| Crystal | Space group | Method | Energy of formation [eV per atom] | measured |
|---|---|---|---|---|
| Al2(SeO4)3 (aluminum selenate) | #198 | r2SCAN | -1.39 | Al2(SeO4)3 (phase not stated): formation enthalpy = -2561.7 kJ/mol (single crystal, 298.15 K, solution calorimetry) |
| TiWO5 | C2/m | r2SCAN | -2.68 | - |
| Sr2Ca3F10 | R-3m | r2SCAN | -4.20 | - |
| AuAl7F24 | I4/m | r2SCAN0 | -3.55 | - |
| Cs5SbTe4O4F26 | #1 | r2SCAN | -2.38 | - |
| Mg4Cu3Si2 | P312 | r2SCAN | -0.08 | - |
| Hf22N23 | #164 | r2SCAN | -1.73 | - |
| ScZr2TlB5 | P-3m1 | r2SCAN | -0.86 | - |